Relaxed structures from a DFT study of interstitial Ru in GaAs (F-43m)

They can include metastable forms and reference structures, such as a clean host or a free molecule. Learned potentials proposed many of the starting structures, and made any amorphous part.

A periodic cell (As108Ga108Ru, net moment 2 μB), relaxed in HSE06:
217
Lattice="0 0 -17.0037 17.0042 0 0 0 -17.0043 0" pbc="T T T"
Ga 8.515 -14.183 -16.994
Ga 16.991 -5.655 -16.994
As 1.415 -15.592 -15.59
As 7.087 -15.592 -15.584
As 12.753 -15.59 -15.587
As 4.25 -12.779 -15.588
As 9.924 -12.755 -15.584
As 15.582 -12.755 -15.59
As 1.39 -9.918 -15.588
Ru 4.247 -9.915 -15.591
As 7.111 -9.918 -15.588
As 12.753 -9.919 -15.587
As 4.25 -7.058 -15.588
As 9.924 -7.083 -15.59
As 15.583 -7.083 -15.584
As 1.415 -4.247 -15.584
As 7.087 -4.246 -15.59
As 12.753 -4.248 -15.587
As 4.251 -1.417 -15.587
As 9.922 -1.417 -15.587
As 15.584 -1.417 -15.587
Ga 5.675 -14.172 -14.163
Ga 11.339 -14.173 -14.169
Ga 16.992 -14.183 -14.179
Ga 8.504 -11.343 -14.163
Ga 14.17 -11.337 -14.169
Ga -0.001 -8.495 -14.162
Ga 11.337 -8.502 -14.169
Ga 2.827 -5.667 -14.162
Ga 8.515 -5.656 -14.179
Ga 14.167 -5.666 -14.169
Ga 5.669 -2.834 -14.169
Ga 11.339 -2.832 -14.169
Ga 17.002 -2.831 -14.169
Ga 2.834 0 -14.169
Ga 8.505 -0.003 -14.169
Ga 14.168 -0.003 -14.169
Ga 2.782 -11.387 -14.119
Ga 5.719 -8.45 -14.119
As 4.254 -15.592 -12.751
As 9.921 -15.589 -12.753
As 15.582 -15.592 -12.751
As 12.754 -12.754 -12.752
As 9.924 -9.922 -12.751
As 15.583 -9.916 -12.751
As 12.752 -7.084 -12.752
As 4.248 -4.246 -12.751
As 9.924 -4.246 -12.751
As 15.585 -4.249 -12.753
As 1.416 -1.416 -12.752
As 7.086 -1.418 -12.752
As 12.753 -1.417 -12.751
As 1.386 -12.785 -12.721
As 7.09 -12.758 -12.748
As 4.25 -9.918 -12.727
As 1.411 -7.08 -12.748
As 7.117 -7.054 -12.721
Ga 2.844 -14.183 -11.323
Ga 8.506 -14.174 -11.332
Ga 14.169 -14.171 -11.335
Ga 5.675 -11.343 -11.334
Ga 11.339 -11.337 -11.333
Ga 16.992 -11.327 -11.323
Ga 2.827 -8.495 -11.334
Ga 8.515 -8.512 -11.323
Ga 14.167 -8.502 -11.333
Ga 5.659 -5.656 -11.323
Ga 11.338 -5.668 -11.335
Ga 17 -5.664 -11.332
Ga 2.834 -2.831 -11.333
Ga 8.503 -2.833 -11.335
Ga 14.17 -2.834 -11.335
Ga 0 -0.002 -11.335
Ga 5.669 -0.003 -11.333
Ga 11.337 -0.001 -11.335
As 1.415 -15.592 -9.914
As 7.085 -15.589 -9.917
As 12.753 -15.588 -9.918
As 4.254 -12.755 -9.915
As 9.921 -12.754 -9.918
As 15.582 -12.755 -9.914
As 1.415 -9.916 -9.915
As 7.087 -9.922 -9.915
As 12.753 -9.919 -9.916
As 4.248 -7.083 -9.915
As 9.924 -7.083 -9.914
As 15.585 -7.084 -9.917
As 12.753 -4.25 -9.918
As 1.416 -4.249 -9.917
As 7.087 -4.246 -9.914
As 4.251 -1.417 -9.916
As 9.92 -1.417 -9.918
As 15.586 -1.417 -9.918
Ga 0 -14.171 -8.5
Ga 5.669 -14.173 -8.499
Ga 11.337 -14.171 -8.501
Ga 2.834 -11.337 -8.502
Ga 8.505 -11.337 -8.499
Ga 14.168 -11.337 -8.499
Ga 5.669 -8.502 -8.502
Ga 11.339 -8.502 -8.499
Ga 17.002 -8.502 -8.499
Ga 2.834 -5.666 -8.499
Ga 8.503 -5.668 -8.5
Ga 14.17 -5.667 -8.501
Ga -0.001 -2.834 -8.501
Ga 5.669 -2.832 -8.499
Ga 11.337 -2.834 -8.502
Ga 2.834 -0.003 -8.499
Ga 8.503 -0.001 -8.501
Ga 14.17 0 -8.501
As 4.251 -15.59 -7.085
As 9.92 -15.588 -7.085
As 15.586 -15.588 -7.085
As 1.416 -12.754 -7.086
As 7.086 -12.754 -7.084
As 12.753 -12.755 -7.085
As 4.251 -9.919 -7.085
As 9.922 -9.919 -7.085
As 15.584 -9.919 -7.085
As 1.416 -7.084 -7.084
As 7.086 -7.084 -7.086
As 12.753 -7.083 -7.085
As 9.92 -4.25 -7.085
As 15.586 -4.25 -7.085
As 4.251 -4.248 -7.085
As 1.415 -1.417 -7.085
As 7.087 -1.417 -7.085
As 12.753 -1.417 -7.085
Ga 2.834 -14.173 -5.671
Ga 8.503 -14.171 -5.669
Ga 14.17 -14.171 -5.668
Ga 5.669 -11.337 -5.668
Ga 11.339 -11.337 -5.67
Ga 17.002 -11.337 -5.671
Ga 2.834 -8.502 -5.668
Ga 8.505 -8.502 -5.671
Ga 14.168 -8.502 -5.67
Ga 0 -5.668 -5.669
Ga 5.669 -5.666 -5.671
Ga 11.337 -5.667 -5.668
Ga 2.834 -2.832 -5.67
Ga 8.503 -2.834 -5.668
Ga 14.17 -2.834 -5.668
Ga -0.001 -0.001 -5.668
Ga 5.669 -0.003 -5.67
Ga 11.337 0 -5.668
As 1.416 -15.589 -4.253
As 7.087 -15.592 -4.256
As 12.753 -15.588 -4.252
As 4.248 -12.755 -4.256
As 9.924 -12.755 -4.256
As 15.585 -12.753 -4.253
As 1.415 -9.922 -4.256
As 7.087 -9.916 -4.256
As 12.753 -9.919 -4.254
As 4.254 -7.084 -4.256
As 9.921 -7.084 -4.253
As 15.582 -7.083 -4.256
As 12.753 -4.25 -4.252
As 1.415 -4.246 -4.256
As 7.085 -4.249 -4.253
As 4.251 -1.417 -4.254
As 9.92 -1.417 -4.252
As 15.586 -1.417 -4.252
Ga 5.659 -14.183 -2.847
Ga 11.338 -14.171 -2.834
Ga 17 -14.174 -2.838
Ga 2.827 -11.344 -2.835
Ga 8.515 -11.327 -2.847
Ga 14.167 -11.337 -2.836
Ga 5.676 -8.495 -2.835
Ga 11.339 -8.502 -2.837
Ga 16.991 -8.512 -2.847
Ga 2.844 -5.655 -2.847
Ga 8.506 -5.664 -2.838
Ga 14.169 -5.668 -2.834
Ga 0 -2.833 -2.834
Ga 5.669 -2.831 -2.836
Ga 11.337 -2.834 -2.835
Ga 2.833 -0.003 -2.836
Ga 8.503 -0.002 -2.834
Ga 14.17 -0.001 -2.835
As 4.248 -15.592 -1.419
As 9.924 -15.592 -1.419
As 15.585 -15.589 -1.418
As 1.411 -12.758 -1.423
As 7.117 -12.785 -1.448
As 12.752 -12.754 -1.418
As 4.25 -9.918 -1.444
As 9.924 -9.916 -1.419
As 15.583 -9.922 -1.419
As 1.384 -7.052 -1.45
As 7.09 -7.08 -1.423
As 12.754 -7.084 -1.418
As 4.254 -4.246 -1.419
As 9.921 -4.249 -1.418
As 15.582 -4.246 -1.419
As 1.416 -1.418 -1.418
As 7.086 -1.416 -1.418
As 12.753 -1.417 -1.419
Ga 5.72 -11.388 -0.052
Ga 2.781 -8.449 -0.053
Ga 2.827 -14.172 -0.007
Ga 14.167 -14.173 0
Ga -0.001 -11.344 -0.007
Ga 11.337 -11.337 0
Ga 8.504 -8.495 -0.007
Ga 14.17 -8.502 0
Ga 5.676 -5.667 -0.007
Ga 11.339 -5.666 -0.001
Ga 2.834 -2.834 0
Ga 8.505 -2.831 -0.001
Ga 14.168 -2.832 0
Ga 5.669 0 0
Ga 11.339 -0.003 0
Ga 17.002 -0.003 -0.001

A periodic cell (As108Ga108Ru, charge +1, net moment 1 μB), relaxed in HSE06:
217
Lattice="0 0 -17.0037 17.0042 0 0 0 -17.0043 0" pbc="T T T"
Ga 5.654 -17 -16.993
Ga 11.341 -17 -16.991
Ga 8.498 -14.156 -16.993
Ga 14.173 -8.505 -17.002
Ga 0.003 -5.671 -17.002
Ga 11.342 -5.683 -16.993
Ga 8.498 -2.839 -16.991
Ga 14.185 -2.84 -16.993
As 1.417 -15.586 -15.587
As 7.078 -15.58 -15.588
As 12.76 -15.58 -15.586
As 4.249 -12.751 -15.589
As 15.589 -12.751 -15.586
As 9.919 -12.737 -15.587
As 1.417 -9.919 -15.587
As 7.084 -9.919 -15.587
As 12.754 -9.919 -15.587
As 4.249 -7.087 -15.586
As 9.92 -7.101 -15.587
As 15.589 -7.087 -15.588
As 1.417 -4.252 -15.587
As 7.078 -4.258 -15.586
As 12.76 -4.258 -15.588
As 4.235 -1.417 -15.587
As 9.919 -1.417 -15.587
As 15.603 -1.417 -15.587
Ga 8.498 -17 -14.182
Ga 14.185 -17 -14.181
Ga 0.003 -14.168 -14.171
Ga 5.664 -14.166 -14.17
Ga 11.341 -14.156 -14.181
Ga 2.834 -11.336 -14.17
Ga 8.503 -11.325 -14.166
Ga 14.172 -11.333 -14.171
Ga 0.001 -8.503 -14.169
Ga 5.666 -8.505 -14.171
Ga 11.337 -8.513 -14.166
Ga 2.831 -5.67 -14.171
Ga 8.498 -5.683 -14.181
Ga 14.175 -5.673 -14.169
Ga 0.011 -2.834 -14.166
Ga 5.654 -2.839 -14.181
Ga 11.341 -2.839 -14.182
Ga 2.823 0 -14.166
As 4.24 -15.583 -12.759
As 9.917 -15.576 -12.777
As 15.594 -15.587 -12.754
As 1.417 -12.752 -12.753
As 7.08 -12.742 -12.759
As 12.753 -12.746 -12.754
As 4.25 -9.919 -12.753
As 15.588 -9.919 -12.752
As 1.417 -7.086 -12.752
As 7.085 -7.092 -12.754
As 12.757 -7.096 -12.759
As 4.244 -4.25 -12.754
As 9.921 -4.263 -12.776
As 15.598 -4.255 -12.759
As 7.073 -1.415 -12.776
As 12.765 -1.419 -12.776
As 9.919 -9.919 -12.738
As 1.416 -1.417 -12.738
Ga 11.356 -16.985 -11.387
Ga 14.184 -14.157 -11.351
Ga 8.515 -14.148 -11.361
Ga 5.655 -5.682 -11.351
Ga 11.324 -5.69 -11.36
Ga 8.483 -2.853 -11.387
Ga 14.192 -2.822 -11.36
Ga 5.646 -0.013 -11.361
Ga 17.001 -17.002 -11.325
Ga 2.83 -14.168 -11.334
Ga 0.002 -11.335 -11.336
Ga 5.666 -11.332 -11.334
Ga 11.339 -11.339 -11.325
Ga 2.833 -8.504 -11.336
Ga 8.5 -8.499 -11.325
Ga 14.172 -8.507 -11.334
Ga 0.005 -5.67 -11.334
Ga 2.837 -2.836 -11.325
As 12.756 -15.583 -9.953
As 7.041 -15.543 -9.973
As 7.082 -4.254 -9.953
As 12.796 -4.294 -9.972
As 9.918 -1.416 -10.009
As 1.42 -15.589 -9.913
As 9.921 -12.765 -9.907
As 15.589 -12.751 -9.918
As 4.246 -12.748 -9.92
As 1.417 -9.919 -9.918
As 7.086 -9.922 -9.913
As 12.752 -9.916 -9.913
As 4.249 -7.087 -9.918
As 9.917 -7.072 -9.906
As 15.591 -7.089 -9.919
As 1.414 -4.249 -9.913
As 4.264 -1.419 -9.906
As 15.574 -1.414 -9.906
Ga 8.458 -16.959 -8.639
Ga 11.38 -2.878 -8.639
Ga 14.134 -16.992 -8.516
Ga 5.654 -14.156 -8.49
Ga 11.348 -14.206 -8.516
Ga 17.001 -14.174 -8.502
Ga 2.832 -11.334 -8.501
Ga 8.504 -11.341 -8.498
Ga 14.166 -11.34 -8.502
Ga 0.003 -8.505 -8.5
Ga 5.672 -8.499 -8.502
Ga 11.334 -8.498 -8.497
Ga 2.838 -5.664 -8.502
Ga 14.185 -5.682 -8.49
Ga 8.49 -5.632 -8.516
Ga 5.705 -2.845 -8.516
Ga 17 -2.832 -8.497
Ga 2.839 -0.002 -8.497
As 4.265 -15.599 -7.079
As 9.922 -15.647 -7.083
As 15.573 -15.599 -7.091
As 1.417 -12.758 -7.085
As 7.096 -12.767 -7.079
As 12.742 -12.767 -7.09
As 4.256 -9.919 -7.085
As 9.919 -9.919 -7.085
As 15.582 -9.919 -7.085
As 1.417 -7.08 -7.085
As 7.096 -7.071 -7.091
As 12.742 -7.071 -7.079
As 4.265 -4.239 -7.09
As 9.917 -4.19 -7.085
As 15.573 -4.239 -7.079
As 1.417 -1.417 -7.085
As 7.146 -1.42 -7.083
Ru 9.916 -1.414 -7.09
As 12.691 -1.415 -7.085
Ga 5.705 -16.993 -5.655
Ga 2.838 -14.175 -5.668
Ga 8.491 -14.207 -5.655
Ga 14.185 -14.157 -5.678
Ga 0.003 -11.334 -5.668
Ga 5.672 -11.34 -5.668
Ga 11.334 -11.341 -5.672
Ga 2.832 -8.505 -5.668
Ga 8.504 -8.498 -5.672
Ga 14.166 -8.499 -5.667
Ga 5.655 -5.682 -5.678
Ga 17.001 -5.664 -5.667
Ga 11.347 -5.632 -5.655
Ga 2.839 -2.832 -5.672
Ga 14.133 -2.845 -5.655
Ga 17 -0.002 -5.672
Ga 11.381 -16.958 -5.53
Ga 8.457 -2.88 -5.53
As 1.414 -15.589 -4.257
As 4.249 -12.751 -4.252
As 9.917 -12.766 -4.264
As 15.592 -12.749 -4.251
As 1.417 -9.919 -4.252
As 7.087 -9.916 -4.257
As 12.752 -9.922 -4.257
As 4.247 -7.09 -4.251
As 9.921 -7.073 -4.264
As 15.59 -7.087 -4.252
As 1.42 -4.25 -4.257
As 4.264 -1.415 -4.264
As 15.575 -1.419 -4.264
As 7.082 -15.584 -4.218
As 12.797 -15.544 -4.195
As 7.042 -4.296 -4.195
As 12.757 -4.255 -4.218
As 9.92 -1.418 -4.163
Ga 8.484 -16.986 -2.785
Ga 0.005 -14.169 -2.836
Ga 5.655 -14.157 -2.819
Ga 11.324 -14.149 -2.809
Ga 2.833 -11.335 -2.834
Ga 8.5 -11.34 -2.845
Ga 14.172 -11.332 -2.836
Ga 0.002 -8.504 -2.833
Ga 5.667 -8.507 -2.836
Ga 11.339 -8.499 -2.844
Ga 2.83 -5.67 -2.836
Ga 8.516 -5.691 -2.808
Ga 14.184 -5.682 -2.819
Ga 11.356 -2.854 -2.784
Ga 5.647 -2.822 -2.809
Ga 17.001 -2.837 -2.844
Ga 2.838 0.002 -2.845
Ga 14.193 -0.014 -2.808
As 4.244 -15.587 -1.417
As 9.921 -15.576 -1.394
As 15.598 -15.583 -1.411
As 1.417 -12.752 -1.418
As 7.085 -12.747 -1.417
As 12.758 -12.742 -1.411
As 4.25 -9.919 -1.418
As 9.919 -9.92 -1.432
As 15.588 -9.919 -1.417
As 1.417 -7.086 -1.417
As 7.081 -7.096 -1.411
As 12.753 -7.092 -1.416
As 4.24 -4.256 -1.411
As 9.918 -4.263 -1.394
As 15.594 -4.251 -1.416
As 1.417 -1.417 -1.432
As 7.074 -1.419 -1.394
As 12.765 -1.416 -1.394
Ga 2.832 -14.169 0.001
Ga 14.175 -14.166 0
Ga 0.001 -11.336 0
Ga 5.666 -11.334 0.001
Ga 11.337 -11.325 -0.003
Ga 2.834 -8.503 0
Ga 8.503 -8.514 -0.003
Ga 5.664 -5.673 0
Ga 2.823 -2.834 -0.003
Ga 0.012 -0.001 -0.003

A periodic cell (As108Ga108Ru, charge +2), relaxed in HSE06:
217
Lattice="0 0 -17.0037 17.0042 0 0 0 -17.0043 0" pbc="T T T"
Ga 8.505 -14.169 -16.999
Ga 14.167 -14.169 -17
Ga 5.668 -11.332 -16.999
Ga 17.002 -11.333 -17
Ga 2.836 -8.507 -16.999
Ga 8.505 -8.506 -17
Ga -0.002 -5.671 -16.999
Ga 11.34 -5.671 -17
Ga 2.836 -2.833 -17.001
Ga 14.166 -2.834 -16.999
Ga 5.667 -0.002 -17.001
Ga 11.341 -0.002 -16.999
As 1.418 -15.588 -15.585
As 7.084 -15.589 -15.589
As 12.753 -15.588 -15.587
As 4.251 -12.758 -15.588
As 9.92 -12.752 -15.586
As 15.586 -12.752 -15.588
As 1.417 -9.919 -15.587
As 7.085 -9.919 -15.587
As 12.753 -9.919 -15.587
As 4.252 -7.08 -15.587
As 9.92 -7.086 -15.587
As 15.586 -7.086 -15.586
As 7.084 -4.25 -15.584
As 12.753 -4.251 -15.587
As 1.418 -4.25 -15.589
As 4.251 -1.417 -15.587
As 9.914 -1.418 -15.587
As 15.592 -1.417 -15.588
Ga 8.5 -17.001 -14.169
Ga 5.672 -14.173 -14.17
Ga 11.34 -14.169 -14.173
Ga 17.002 -14.168 -14.175
Ga 2.835 -11.332 -14.174
Ga 8.504 -11.333 -14.173
Ga 14.169 -11.335 -14.171
Ga 5.668 -8.507 -14.174
Ga 11.337 -8.503 -14.17
Ga 17.002 -8.506 -14.173
Ga 2.83 -5.666 -14.169
Ga 8.505 -5.671 -14.174
Ga 14.167 -5.67 -14.173
Ga 0.002 -2.838 -14.17
Ga 5.667 -2.833 -14.172
Ga 11.34 -2.834 -14.174
Ga 2.836 -0.002 -14.172
Ga 14.166 -0.002 -14.174
As 9.924 -15.588 -12.758
As 15.577 -15.582 -12.763
As 12.752 -12.752 -12.755
As 1.412 -12.743 -12.763
As 7.083 -12.748 -12.758
As 9.92 -9.92 -12.754
As 15.586 -9.918 -12.755
As 1.418 -7.09 -12.758
As 7.09 -7.095 -12.762
As 12.754 -7.086 -12.754
As 9.929 -4.256 -12.762
As 15.582 -4.249 -12.758
As 4.252 -15.597 -12.747
As 4.251 -9.919 -12.748
As 4.251 -4.241 -12.746
As 1.427 -1.418 -12.747
As 7.075 -1.417 -12.746
As 12.752 -1.417 -12.748
Ga 2.85 -14.141 -11.365
Ga 8.526 -14.146 -11.36
Ga 5.653 -5.697 -11.364
Ga 16.98 -5.692 -11.36
Ga 8.531 -2.819 -11.364
Ga 16.975 -0.016 -11.365
Ga 5.689 -16.982 -11.32
Ga 11.336 -17 -11.333
Ga 14.165 -14.168 -11.338
Ga 5.672 -11.336 -11.334
Ga 11.34 -11.333 -11.338
Ga 17.002 -11.331 -11.338
Ga 2.83 -8.502 -11.333
Ga 8.505 -8.507 -11.337
Ga 14.167 -8.506 -11.338
Ga 11.341 -5.671 -11.337
Ga 2.812 -2.856 -11.32
Ga 14.17 -2.838 -11.334
As 1.352 -15.522 -9.984
As 7.152 -4.318 -9.982
As 7.107 -15.565 -9.942
As 12.755 -15.588 -9.918
As 4.252 -12.759 -9.909
As 9.924 -12.748 -9.918
As 15.577 -12.743 -9.924
As 1.418 -9.921 -9.918
As 7.084 -9.917 -9.917
As 12.753 -9.919 -9.919
As 4.25 -7.078 -9.909
As 9.929 -7.095 -9.923
As 15.582 -7.09 -9.918
As 1.394 -4.273 -9.942
As 12.751 -4.25 -9.917
As 4.254 -1.42 -9.867
As 9.912 -1.416 -9.909
As 15.593 -1.418 -9.909
Ga 2.733 -16.903 -8.603
Ga 5.77 -2.936 -8.604
Ga 8.486 -16.982 -8.524
Ga 5.69 -14.186 -8.524
Ga 11.336 -14.173 -8.506
Ga 16.975 -14.141 -8.486
Ga 2.836 -11.334 -8.5
Ga 8.5 -11.337 -8.506
Ga 14.166 -11.332 -8.5
Ga 0.003 -8.502 -8.506
Ga 5.667 -8.505 -8.5
Ga 11.341 -8.507 -8.5
Ga 2.812 -5.652 -8.524
Ga 8.532 -5.698 -8.484
Ga 14.171 -5.666 -8.506
Ga 0.016 -2.856 -8.524
Ga 11.339 -2.833 -8.5
Ga 14.168 -0.002 -8.5
As 4.254 -15.639 -7.082
As 9.912 -15.598 -7.086
As 15.593 -15.597 -7.084
As 1.427 -12.759 -7.084
As 7.075 -12.76 -7.085
As 12.752 -12.758 -7.085
As 4.251 -9.919 -7.085
As 9.914 -9.92 -7.084
As 15.592 -9.918 -7.085
As 1.427 -7.078 -7.086
As 7.075 -7.079 -7.083
As 12.754 -7.08 -7.084
As 4.25 -4.198 -7.085
As 9.913 -4.241 -7.083
As 15.594 -4.241 -7.085
As 1.469 -1.42 -7.082
Ru 4.248 -1.414 -7.088
As 7.032 -1.416 -7.085
As 12.753 -1.417 -7.085
Ga 14.17 -14.173 -5.664
Ga 8.531 -14.142 -5.683
Ga 0.002 -11.336 -5.664
Ga 5.667 -11.334 -5.669
Ga 11.341 -11.332 -5.668
Ga 2.836 -8.505 -5.669
Ga 8.5 -8.502 -5.663
Ga 14.166 -8.507 -5.668
Ga 11.336 -5.666 -5.663
Ga 16.977 -5.697 -5.683
Ga 14.168 -2.833 -5.669
Ga 11.339 -0.002 -5.669
Ga 0.016 -16.982 -5.647
Ga 5.77 -16.902 -5.566
Ga 2.812 -14.186 -5.647
Ga 5.69 -5.651 -5.647
Ga 2.731 -2.936 -5.566
Ga 8.485 -2.856 -5.646
As 12.751 -15.589 -4.252
As 4.251 -12.76 -4.262
As 15.582 -12.748 -4.253
As 1.419 -9.917 -4.252
As 7.084 -9.922 -4.252
As 12.753 -9.919 -4.251
As 4.253 -7.079 -4.261
As 9.925 -7.091 -4.252
As 12.756 -4.25 -4.252
As 4.251 -1.417 -4.304
As 9.913 -1.419 -4.261
As 15.594 -1.417 -4.262
As 1.395 -15.565 -4.23
As 7.152 -15.523 -4.184
As 9.929 -12.744 -4.246
As 15.578 -7.095 -4.246
As 1.353 -4.318 -4.184
As 7.108 -4.274 -4.228
Ga 2.812 -16.982 -2.85
Ga 5.69 -2.856 -2.851
Ga 14.171 -17.001 -2.837
Ga 11.341 -14.169 -2.831
Ga 5.653 -14.142 -2.805
Ga 16.98 -14.146 -2.81
Ga 2.83 -11.337 -2.837
Ga 8.505 -11.332 -2.831
Ga 14.167 -11.333 -2.832
Ga -0.002 -8.507 -2.831
Ga 5.673 -8.502 -2.836
Ga 11.34 -8.506 -2.831
Ga 2.852 -5.698 -2.804
Ga 8.527 -5.694 -2.809
Ga 14.166 -5.671 -2.831
Ga 11.336 -2.839 -2.836
Ga 16.976 -2.819 -2.805
Ga 8.532 -0.018 -2.804
As 4.25 -15.598 -1.424
As 9.929 -15.584 -1.407
As 15.582 -15.588 -1.413
As 12.754 -12.752 -1.416
As 1.418 -12.748 -1.413
As 7.09 -12.744 -1.407
As 4.252 -9.92 -1.422
As 9.92 -9.919 -1.416
As 15.586 -9.92 -1.416
As 1.413 -7.095 -1.407
As 7.085 -7.091 -1.412
As 12.753 -7.086 -1.416
As 9.925 -4.251 -1.412
As 15.578 -4.256 -1.407
As 4.253 -4.241 -1.423
As 1.427 -1.416 -1.424
As 7.075 -1.419 -1.423
As 12.753 -1.418 -1.422
Ga 0.003 -17 0
Ga 2.83 -14.173 0
Ga 11.337 -11.336 0.001
Ga 14.17 -8.503 0.001
Ga 5.673 -5.666 0
Ga 8.5 -2.839 0
